DFT results

When the aqueous cleavage of the Ge-Ge bond of Ge(OH)2-Ge on an edge of a ten-atom cage cut from germanium and capped with H, as on a (100) face (a cluster model of germanium) by OH⁻ (3 further explicit waters, etchant at 1 mol/L, associative path) is calculated with LC-ωPBE-D3(BJ)/SMD//B3LYP-D4 (remark: this method missed its lab check), the reactant-complex free energy at 25 °C, referenced to the free reactants is 6.8 kJ/mol, the Gibbs free energy of the first transition state (Ge-O bond formation) relative to the separated reactants at 25 °C is 43.7 kJ/mol, the free energy of intermediate 1 (adduct) at 25 °C with respect to the separated reactants is 39.1 kJ/mol, the free energy of the Ge–Ge cleavage transition state TS2 at 25 °C relative to the reactants at infinite separation is 80.0 kJ/mol, the ΔG(IM2) relative to isolated reactants (bond cleaved, new group on central atom, T = 25 °C) is 55.3 kJ/mol and the Gibbs free energy change at 25 °C from the isolated reactants to the third transition state (transfer of hydrogen) is 89.0 kJ/mol. When the aqueous cleavage of the Si-O bond of Si(OH)2-O in the ring Si(OH)2O(SiH2O)2 (a cluster model of strained SiO2) by water (helped by H3PO4) (3 further explicit waters, etchant at 1 mol/L, associative path) is calculated with LC-ωPBE-D3(BJ)/SMD//B3LYP-D4 (remark: this method missed its lab check), the reactant-complex free energy at 25 °C, referenced to the free reactants is 17.3 kJ/mol and the free energy of intermediate 1 (adduct) at 25 °C with respect to the separated reactants is 53.3 kJ/mol. When the breaking in water of the hafnium–oxygen bond of Hf(OH)3-OHf(OH)3, a cluster mimicking HfO2, by NH2OH binding through its own oxygen (3 additional explicit water molecules, 1 M etchant, pathway in which the metal first binds the incoming group) is calculated with r2SCAN-D4/SMD//B3LYP-D4 (remark: this method missed its lab check; includes the metal's uptake of water; the metal may hold too few waters; forms with a further bridge, which can be much lower, were left out), the reactant-complex free energy at 25 °C, referenced to the free reactants is -83.7 kJ/mol, the Gibbs free energy of the first transition state (Hf-O bond formation) relative to the separated reactants at 25 °C is -70.9 kJ/mol, the Gibbs free energy change from the separated reactants to the bond-intact intermediate bearing a new non-water ligand on the metal center at 25 °C is -114.3 kJ/mol, the Gibbs energy of the Hf–O cleavage transition state (TS2) at 25 °C measured from the reactants at infinite separation is -64.9 kJ/mol and the Gibbs free energy of the product complex relative to the separated reactants at 25 °C is -83.3 kJ/mol. We ran LC-ωPBE-D3(BJ)/SMD//B3LYP-D4 on the splitting of the silicon–hydrogen bond of SiH(SiH3)(OH)–H (a cluster mimicking silicon) by the F⁻ anion in water (microsolvated by 3 extra waters, 1 mol/L etchant, associative route) (remark: this method missed its lab check) and found that its reactant-complex free energy at 25 °C, referenced to the free reactants is 24.0 kJ/mol, its ΔG(INT) vs. separated reactants (adduct, 25 °C) is 37.8 kJ/mol, its Gibbs energy ΔG of the second TS (silicon–hydrogen bond cleavage and 2 hydrogen transfers) relative to the separate reactants at 25 °C is 92.0 kJ/mol and its Gibbs free energy of the product complex relative to the separated reactants at 25 °C is -33.3 kJ/mol. We ran PBE0-D3(BJ)/SMD//B3LYP-D4 on the aqueous cleavage of the Si-O bond of SiH2(SiH3)-OH (a cluster model of silicon) by water (helped by H3PO4) (microsolvated by 3 extra waters, 1 mol/L etchant, associative route) (remark: this method missed its lab check) and found that its reactant-complex free energy at 25 °C, referenced to the free reactants is 19.5 kJ/mol, its ΔG(INT) vs. separated reactants (adduct, 25 °C) is 61.2 kJ/mol, its G(TS2) − G(separated reactants) for Si–O bond breaking with H transfer at 25 °C is 59.7 kJ/mol and its Gibbs free energy of the product complex relative to the separated reactants at 25 °C is 12.0 kJ/mol. We ran PBE0-D3(BJ)/SMD//B3LYP-D4 on aqueous Al-P scission with HF as the etching species (AlCl2(H2O)-PH2 cluster for AlP) (3 additional explicit water molecules, 1 M etchant, pathway in which the metal first binds the incoming group) (remark: this method missed its lab check; includes the metal's uptake of water; the metal may hold too few waters) and found that its reactant-complex free energy at 25 °C, referenced to the free reactants is -4.7 kJ/mol, its free energy of transition state TS1 above the separated reactants, transfer of 3 H, 25 °C is 9.0 kJ/mol, its Gibbs energy of the first intermediate relative to the separated reactants, with the bond whole and no new group other than water on the metal, 25 °C is -62.3 kJ/mol, its G_rel of the second TS (H transfer and Al–F bond formation, 25 °C, zero at the isolated reactants) is -7.0 kJ/mol, its ΔG(separated reactants → Int2) at 25 °C, with the bond still intact and a new ligand other than water on the metal is -83.9 kJ/mol and its Gibbs free energy of the product complex relative to the separated reactants at 25 °C is -110.3 kJ/mol. We ran LC-ωPBE-D3(BJ)/SMD//B3LYP-D4 on the aqueous cleavage of the In-O bond of In(OH)2(H2O)-OSn(OH)3 (a cluster model of an oxide of In, Ga, Zn or Sn, such as IGZO or ITO) by HF (3 further explicit waters, etchant at 1 mol/L, a path on which the metal first binds the new group) (remark: this method missed its lab check; includes the metal's uptake of water; the metal may hold too few waters; forms with a further bridge, which can be much lower, were left out) and found that its reactant-complex free energy at 25 °C, referenced to the free reactants is -96.2 kJ/mol, its first transition-state Gibbs energy referenced to infinitely separated reactants (indium–fluorine bond formation and 2 hydrogen transfers, 25 °C) is -66.8 kJ/mol, its Gibbs free energy change from the separated reactants to the bond-intact intermediate bearing a new non-water ligand on the metal center at 25 °C is -116.9 kJ/mol and its Gibbs energy of the In–O cleavage transition state (TS2) at 25 °C measured from the reactants at infinite separation is -73.3 kJ/mol. When the aqueous oxidation of the Si-Si bond of Si(OH)3-SiH2PH2 (a cluster model of phosphorus-doped silicon) by HO2⁻ (1 M etchant, +3 explicit H2O, multi-step oxidation) is calculated with r2SCAN-D4/SMD//B3LYP-D4 (remark: this method missed its lab check), the reactant-complex free energy at 25 °C, referenced to the free reactants is -22.5 kJ/mol, the Gibbs free energy of the first transition state (Si-O bond formation) relative to the separated reactants at 25 °C is 18.1 kJ/mol, the ΔG(INT) vs. separated reactants (adduct, 25 °C) is -1.8 kJ/mol, the Gibbs free energy of TS2 (Si–O formation, Si–Si and O–O cleavage, H transfer) relative to the separated reactants at 25 °C is -9.1 kJ/mol and the Gibbs free energy of the product complex relative to the separated reactants at 25 °C is -554.3 kJ/mol.